Q: What does MS-PBEl give for PdAuIn4 intermetallic in P4/mmm, No. 123?
A: The energy of formation is -0.4 eV per atom.

Task: estimate the B3PW91 result for B2PN in Pm, No. 6 (remark: doubtful: it includes the strain energy of another functional's geometry).
Answer: energy relative to the Amm2 order 6.874 meV/atom

Q: What does LDA give for delafossite cuprous aluminate in R-3m, No. 166?
A: The calculated band gap is 2.0 eV.

Task: estimate the r2SCAN+SOC result for Tl2WBr6 in Fm-3m (-1% biaxial strain in the (111) plane).
Answer: density of states within about 0.2 eV of the Fermi level 0.961 states/eV per atom, energy relative to the unstrained cell 0.732 meV/atom and mean in-plane stress, positive in tension -0.414 GPa

Q: What does DD-r2SCANH give for NaAgZnSnS4 in I-4 (+2% biaxial strain in the (100) plane)?
A: The calculated smallest direct gap is 2.362 eV.

Task: estimate the GGA-PBEsol result for Au7AgCuSn3 in Imm2.
Answer: volume 18 Å³ per atom

Q: What does SCAN give for TaSn2SSe5 in P3m1 (-1.5% biaxial strain in the (0001) plane)?
A: The density of states within about 0.2 eV of the Fermi level is 0.250 states/eV per atom.

Task: estimate the r²SCAN result for ordered Mg0.4Zn0.6S0.2Se0.8 in R3m, No. 160.
Answer: calculated band gap 2.3 eV

Q: What does HSE give for ordered Zn0.4Cd0.6S0.6Se0.4 in Imm2, No. 44?
A: The energy of formation is -0.8 eV per atom.

Q: What does HSE06+D3(BJ) give for C18H4Cl4As4S4 in P-1 (at 2 GPa)?
A: The calculated smallest direct gap is 1.631 eV.

Task: estimate the PET-OMAD-S (machine-learned potential) result for strontium magnesium telluride (Sr2MgTe3) in P-3m1, No. 164 (remark: without LO-TO splitting).
Answer: top optical phonon 223 cm⁻¹

Task: estimate the HSE result for Cs5AuO2Te in P4/mmm (+1.5% uniaxial strain along [001], other dimensions held).
Answer: calculated smallest direct gap 2.180 eV, median energy of the optical transitions 6.918 eV, energy relative to the unstrained cell 0.856 meV/atom and uniaxial stress, positive in tension 0.505 GPa

Q: What does SevenNet-l3i5 (machine-learned potential) give for Sc2Ti2O7 in Fd-3m?
A: The shear modulus (Hill average) is 88.18 GPa, the Young's modulus (Hill average) is 229.8 GPa, the elastic constant C11 is 361.2 GPa, the elastic constant C12 is 111.5 GPa, the elastic constant C44 is 69.67 GPa and the Poisson's ratio (Hill average) is 0.303.

Task: estimate the SevenNet-0 (machine-learned potential) result for CsClF6 in R-3m.
Answer: bulk modulus 14 GPa

Q: What does MACE-MPA-0 (machine-learned potential) give for manganese ruthenium gold antimonide (Mn2RuAuSb2) in P-4m2, No. 115 (remark: without LO-TO splitting)?
A: The top optical phonon is 195 cm⁻¹.

Q: What does SevenNet-l3i5 (machine-learned potential) give for AgCu2BiSe4 in I-42m?
A: The elastic constant C44 is 10.19 GPa, the Poisson's ratio (Hill average) is 0.417, the longitudinal speed of sound in a polycrystal is 3.263 km/s, the transverse speed of sound in a polycrystal is 1.228 km/s and the elastic Debye temperature is 140.7 K.